Calculated properties

compound, case, functional, remark, result
reaction Ru(EtCp)2(g) + 14 (CH3)2NNH2(g) → Ru(s) + 14 CH3NCH2(g) + 14 HCN(g) + 23 H2(g), -, ωB97M-V with measured sublimation enthalpies, this method missed its lab check, ΔH_298K for the reaction 20.31 eV
M-phase (P21/c) HfO2 (111) film with 5 layers of metal ions and vacuum on both sides, "per face and per 49 Å² cell: 4 O exchanged, each for 2 F", r2SCAN+rVV10, not checked against measurements, diagonal component of the surface stress tensor along the 7.26 Å cell edge (tension positive) -0.19 N/m; surface stress τ transverse to the 7.26 Å unit-cell edge (τ > 0 tensile) 1.69 N/m; abs. shear surface stress (along the 7.26 Å cell axis) 0.93 N/m
Al2O3/InP(001) stack (In-terminated substrate), mean line of the regular Al atoms inside the amorphous Al2O3 in a stack, HSE06 ΔSCF, one small model of the interface, Al 2p BE referenced to the InP VBM (calibrated to a single experimental peak) 73.42 eV
bare W(110) slab, "reaction Si(OH)(OtBu)3 → Si(OH)(OtBu)2* + OtBu* (Si(OH)(OtBu)3 = tris(tert-butoxy)(hydroxy)silane), surface cell area 1.13 nm²", rev-vdW-DF2//r2SCAN+rVV10, r2SCAN+rVV10 missed its lab check on barriers; crowded by its periodic images, transition-state energy relative to the separated reactants -1.49 eV